| compound | symmetry | functional | result |
|---|---|---|---|
| TiV2WO10 | P21 | r2SCAN+U | calculated density 3.81 g/cm3; E$_{hull}$ (compound itself excluded from the hull) 0 meV/atom |
| Be$_{3}$TaN$_{3}$ | P$\bar{6}$m2 | DFT (r2SCAN) | calculated density 7.44 g/cm3; cohesive energy 5.96 eV/atom |